Relaxed structures from a DFT study of anatase TiO2 with 1 Mg for Ti and 2 Sb for Ti in 16 formula units; lowest arrangement found, stress-free

They can include metastable forms, forms that only their symmetry keeps from distorting, and reference structures, such as a clean host or a free molecule. Many lattices were held, and may come from another functional. Learned potentials proposed many of the starting structures, and made any amorphous part.

A crystal, started in the anatase structure (MgTi13Sb2O32), loosely relaxed in PBEsol with the lattice free:
{"group": "Pm", "cell": {"a": 7.599, "b": 7.589, "c": 9.671, "beta": 90.03}, "sites": [["Mg", "1a", 0.7515, 0, 0.4986], ["O", "1a", 0.0012, 0, 0.0384], ["O", "1a", 0.0104, 0, 0.4467], ["O", "1a", 0.246, 0, 0.2851], ["O", "1a", 0.2493, 0, 0.708], ["O", "1a", 0.4881, 0, 0.4515], ["O", "1a", 0.499, 0, 0.0411], ["O", "1a", 0.7515, 0, 0.7192], ["O", "1a", 0.7524, 0, 0.2801], ["O", "1b", 0.0005, 0.5, 0.0429], ["O", "1b", 0.0047, 0.5, 0.4553], ["O", "1b", 0.2488, 0.5, 0.2947], ["O", "1b", 0.2516, 0.5, 0.7086], ["O", "1b", 0.4939, 0.5, 0.4548], ["O", "1b", 0.4994, 0.5, 0.0427], ["O", "1b", 0.749, 0.5, 0.7145], ["O", "1b", 0.7496, 0.5, 0.2974], ["O", "2c", 0.001, 0.2513, 0.2038], ["O", "2c", 0.0019, 0.2493, 0.7946], ["O", "2c", 0.2467, 0.2511, 0.5473], ["O", "2c", 0.2497, 0.2532, 0.9571], ["O", "2c", 0.4981, 0.2551, 0.2027], ["O", "2c", 0.4984, 0.2473, 0.7943], ["O", "2c", 0.7505, 0.2538, 0.9586], ["O", "2c", 0.7506, 0.2517, 0.5507], ["Sb", "1a", 0.4997, 0, 0.2489], ["Sb", "1b", 0.75, 0.5, 0.506], ["Ti", "1a", 0.2437, 0, 0.5013], ["Ti", "1a", 0.9954, 0, 0.2503], ["Ti", "1b", 0.0035, 0.5, 0.2434], ["Ti", "1b", 0.247, 0.5, 0.507], ["Ti", "1b", 0.4914, 0.5, 0.2483], ["Ti", "2c", 0.001, 0.2478, 0.0006], ["Ti", "2c", 0.2465, 0.248, 0.7505], ["Ti", "2c", 0.5001, 0.2552, 0.9911], ["Ti", "2c", 0.7528, 0.2405, 0.7536]]}

A crystal, started in the anatase structure (MgTi13Sb2O32), loosely relaxed in PBEsol with the lattice free:
{"group": "Pm", "cell": {"a": 7.633, "b": 7.582, "c": 9.63, "beta": 90.17}, "sites": [["Mg", "1b", 0.5046, 0.5, 0.7568], ["O", "1a", 0.0002, 0, 0.9581], ["O", "1a", 0.251, 0, 0.7057], ["O", "1a", 0.2514, 0, 0.2929], ["O", "1a", 0.5007, 0, 0.9652], ["O", "1a", 0.501, 0, 0.5434], ["O", "1a", 0.7503, 0, 0.7066], ["O", "1a", 0.7549, 0, 0.2926], ["O", "1a", 0.9991, 0, 0.5451], ["O", "1b", 0.2473, 0.5, 0.7035], ["O", "1b", 0.2514, 0.5, 0.29], ["O", "1b", 0.5014, 0.5, 0.9742], ["O", "1b", 0.5019, 0.5, 0.5329], ["O", "1b", 0.7526, 0.5, 0.6976], ["O", "1b", 0.7538, 0.5, 0.2905], ["O", "1b", 0.9967, 0.5, 0.5365], ["O", "1b", 0.9995, 0.5, 0.9571], ["O", "2c", 0.0009, 0.2451, 0.7953], ["O", "2c", 0.0012, 0.2483, 0.2071], ["O", "2c", 0.249, 0.2451, 0.4553], ["O", "2c", 0.2506, 0.248, 0.0443], ["O", "2c", 0.5013, 0.2424, 0.8006], ["O", "2c", 0.5027, 0.2467, 0.2121], ["O", "2c", 0.7492, 0.2481, 0.4551], ["O", "2c", 0.7518, 0.2478, 0.0444], ["Sb", "1b", 0.2512, 0.5, 0.4961], ["Sb", "1b", 0.9959, 0.5, 0.7498], ["Ti", "1a", 0.2563, 0, 0.5077], ["Ti", "1a", 0.5016, 0, 0.7584], ["Ti", "1a", 0.7471, 0, 0.5008], ["Ti", "1a", 0.9963, 0, 0.7437], ["Ti", "1b", 0.7358, 0.5, 0.493], ["Ti", "2c", 0.259, 0.2415, 0.2411], ["Ti", "2c", 0.5026, 0.2538, 0.9952], ["Ti", "2c", 0.7495, 0.2477, 0.25], ["Ti", "2c", 0.9969, 0.2426, 0.009]]}

A crystal, started in the anatase structure (MgTi13Sb2O32), loosely relaxed in PBEsol with the lattice free:
{"group": "Pmm2", "cell": {"a": 7.582, "b": 7.62, "c": 9.653}, "sites": [["Mg", "1c", 0.5, 0, 0.9979], ["O", "1a", 0, 0, 0.2089], ["O", "1a", 0, 0, 0.7904], ["O", "1b", 0, 0.5, 0.2076], ["O", "1b", 0, 0.5, 0.7949], ["O", "1c", 0.5, 0, 0.2137], ["O", "1c", 0.5, 0, 0.7817], ["O", "1d", 0.5, 0.5, 0.216], ["O", "1d", 0.5, 0.5, 0.796], ["O", "2e", 0.2427, 0, 0.955], ["O", "2e", 0.2441, 0, 0.5456], ["O", "2f", 0.2475, 0.5, 0.9583], ["O", "2f", 0.2476, 0.5, 0.5495], ["O", "2g", 0, 0.2506, 0.0472], ["O", "2g", 0, 0.2521, 0.4614], ["O", "2h", 0.5, 0.249, 0.4639], ["O", "2h", 0.5, 0.2619, 0.0537], ["O", "4i", 0.2448, 0.2504, 0.3008], ["O", "4i", 0.2492, 0.2509, 0.7122], ["Sb", "2h", 0.5, 0.248, 0.2579], ["Ti", "1a", 0, 0, 0.9963], ["Ti", "1b", 0, 0.5, 0.0037], ["Ti", "1d", 0.5, 0.5, 0.9967], ["Ti", "2e", 0.2541, 0, 0.7607], ["Ti", "2f", 0.2479, 0.5, 0.7536], ["Ti", "2g", 0, 0.2479, 0.2471], ["Ti", "4i", 0.2413, 0.2474, 0.5138]]}

A crystal, started in the anatase structure (1 Mg, 32 O, 2 Sb and 13 Ti atoms), loosely relaxed in PBEsol with the lattice free:
48
Lattice="7.5924 0.0001 0.0034 0.0001 7.6056 0.0011 0.0042 0.0013 9.6599" pbc="T T T"
Ti 3.765 7.589 0.008
O 3.791 1.887 0.415
O 3.788 5.699 0.414
O 7.583 1.814 0.461
O 7.59 5.771 0.491
O 3.776 3.793 1.98
O 3.776 7.596 1.973
O 0.002 3.817 2.105
O 0.001 7.572 2.065
Ti 3.737 5.684 2.348
Ti 3.776 1.913 2.352
Sb 7.59 1.898 2.425
Ti 0.05 5.661 2.355
O 1.934 1.885 2.861
O 5.646 1.886 2.866
O 1.909 5.696 2.862
O 5.671 5.699 2.854
O 3.784 1.892 4.413
O 7.588 1.893 4.423
O 0.022 5.716 4.437
O 3.758 5.719 4.407
Sb 5.683 5.704 4.842
Ti 1.935 1.917 4.915
Ti 5.618 1.919 4.88
Ti 1.889 5.683 4.894
O 1.917 3.8 5.238
O 5.662 3.776 5.244
O 1.906 0.001 5.279
O 5.677 0.026 5.278
O 1.895 1.894 6.839
O 5.692 1.887 6.829
O 1.904 5.71 6.835
O 5.684 5.719 6.837
Ti 1.903 7.603 7.243
Ti 5.687 0.038 7.328
Ti 1.874 3.806 7.304
Ti 5.74 3.775 7.368
O 7.593 3.793 7.535
O 3.792 3.778 7.611
O 0.003 0.012 7.675
O 3.788 0.022 7.664
O 1.948 3.813 9.195
O 5.64 3.813 9.209
O 1.91 7.575 9.241
O 5.678 7.575 9.241
Mg 0.004 3.804 9.642
Ti 3.77 3.792 9.593
Ti 0.014 7.568 9.644

A crystal, started in the anatase structure (MgTi13Sb2O32), loosely relaxed in PBEsol with the lattice free:
{"group": "P-4m2", "cell": {"a": 7.589, "c": 9.678}, "sites": [["Mg", "1a", 0, 0, 0], ["O", "2e", 0, 0, 0.2208], ["O", "2f", 0.5, 0.5, 0.2065], ["O", "2g", 0, 0.5, 0.2038], ["O", "2g", 0, 0.5, 0.7849], ["O", "4j", 0, 0.2522, 0.9478], ["O", "4j", 0, 0.2524, 0.5391], ["O", "4k", 0.2516, 0.5, 0.4581], ["O", "4k", 0.2546, 0.5, 0.0469], ["O", "8l", 0.2496, 0.2516, 0.2964], ["Sb", "2g", 0, 0.5, 0.9939], ["Ti", "1b", 0.5, 0.5, 0], ["Ti", "4i", 0.2487, 0.2487, 0.5], ["Ti", "4j", 0, 0.241, 0.7455], ["Ti", "4k", 0.2537, 0.5, 0.2573]]}

A crystal, started in the anatase structure (MgTi13Sb2O32), relaxed in PBEsol with the lattice free:
{"group": "C2", "cell": {"a": 10.743, "b": 10.745, "c": 9.667, "beta": 90.02}, "sites": [["Mg", "2a", 0, 0.0035, 0], ["O", "4c", 0, 0.2529, 0.2946], ["O", "4c", 0.0008, 0.0038, 0.2178], ["O", "4c", 0.0016, 0.502, 0.7934], ["O", "4c", 0.0034, 0.7495, 0.2953], ["O", "4c", 0.1226, 0.3756, 0.9553], ["O", "4c", 0.1238, 0.3772, 0.544], ["O", "4c", 0.124, 0.6249, 0.4568], ["O", "4c", 0.1255, 0.6235, 0.0452], ["O", "4c", 0.1262, 0.1279, 0.4594], ["O", "4c", 0.1264, 0.8751, 0.5438], ["O", "4c", 0.1292, 0.1322, 0.0518], ["O", "4c", 0.131, 0.8718, 0.9534], ["O", "4c", 0.2462, 0.5033, 0.2952], ["O", "4c", 0.2493, 0.2511, 0.7939], ["O", "4c", 0.2495, 0.2485, 0.2138], ["O", "4c", 0.2499, 0.9999, 0.2944], ["Sb", "4c", 0.1253, 0.8774, 0.7508], ["Ti", "2a", 0, 0.4975, 0], ["Ti", "2b", 0, 0.251, 0.5], ["Ti", "2b", 0, 0.7421, 0.5], ["Ti", "4c", 0.1217, 0.1256, 0.249], ["Ti", "4c", 0.1234, 0.3751, 0.7492], ["Ti", "4c", 0.126, 0.6247, 0.2431], ["Ti", "4c", 0.2458, 0.249, 0.9982], ["Ti", "4c", 0.2479, 0.5042, 0.5082]]}

A crystal, started in the anatase structure (MgTi13Sb2O32), relaxed in r2SCAN+rVV10 with the lattice free:
{"group": "C2", "cell": {"a": 10.746, "b": 10.747, "c": 9.622, "beta": 90.01}, "sites": [["Mg", "2a", 0, 0.0031, 0], ["O", "4c", 0.0002, 0.2528, 0.2938], ["O", "4c", 0.0004, 0.0032, 0.2184], ["O", "4c", 0.0015, 0.502, 0.7926], ["O", "4c", 0.0027, 0.7499, 0.294], ["O", "4c", 0.1228, 0.3758, 0.956], ["O", "4c", 0.124, 0.3771, 0.5433], ["O", "4c", 0.124, 0.6252, 0.4571], ["O", "4c", 0.1254, 0.6238, 0.0445], ["O", "4c", 0.1261, 0.1275, 0.4602], ["O", "4c", 0.1261, 0.8752, 0.5439], ["O", "4c", 0.1289, 0.1317, 0.0504], ["O", "4c", 0.1305, 0.872, 0.9539], ["O", "4c", 0.2467, 0.5027, 0.2936], ["O", "4c", 0.2493, 0.251, 0.7932], ["O", "4c", 0.2499, 0.0001, 0.2938], ["O", "4c", 0.2499, 0.249, 0.215], ["Sb", "4c", 0.1251, 0.8774, 0.7513], ["Ti", "2a", 0, 0.4979, 0], ["Ti", "2b", 0, 0.2508, 0.5], ["Ti", "2b", 0, 0.7431, 0.5], ["Ti", "4c", 0.1216, 0.1253, 0.2478], ["Ti", "4c", 0.1235, 0.3751, 0.749], ["Ti", "4c", 0.1259, 0.6246, 0.2437], ["Ti", "4c", 0.246, 0.2491, 0.9982], ["Ti", "4c", 0.2484, 0.5045, 0.5077]]}

A crystal, started in the anatase structure (MgTi13Sb2O32), relaxed in LDA with the lattice free:
{"group": "C2", "cell": {"a": 10.66, "b": 10.661, "c": 9.576, "beta": 90.02}, "sites": [["Mg", "2a", 0, 0.0036, 0], ["O", "4c", 0.0003, 0.2531, 0.2942], ["O", "4c", 0.0007, 0.004, 0.2177], ["O", "4c", 0.0018, 0.5024, 0.7929], ["O", "4c", 0.0034, 0.7498, 0.2949], ["O", "4c", 0.1225, 0.3755, 0.9554], ["O", "4c", 0.1238, 0.3772, 0.5435], ["O", "4c", 0.124, 0.6249, 0.4567], ["O", "4c", 0.1256, 0.6234, 0.0448], ["O", "4c", 0.1262, 0.1278, 0.4595], ["O", "4c", 0.1264, 0.8749, 0.5434], ["O", "4c", 0.1288, 0.1319, 0.0508], ["O", "4c", 0.1308, 0.872, 0.9547], ["O", "4c", 0.2461, 0.5029, 0.2951], ["O", "4c", 0.2493, 0.251, 0.793], ["O", "4c", 0.2498, 0.2482, 0.2133], ["O", "4c", 0.2498, 0.9999, 0.2937], ["Sb", "4c", 0.1252, 0.8774, 0.7515], ["Ti", "2a", 0, 0.498, 0], ["Ti", "2b", 0, 0.2509, 0.5], ["Ti", "2b", 0, 0.7429, 0.5], ["Ti", "4c", 0.1219, 0.1257, 0.2487], ["Ti", "4c", 0.1235, 0.3753, 0.7493], ["Ti", "4c", 0.1258, 0.6246, 0.2438], ["Ti", "4c", 0.2458, 0.2488, 0.9974], ["Ti", "4c", 0.248, 0.504, 0.5081]]}
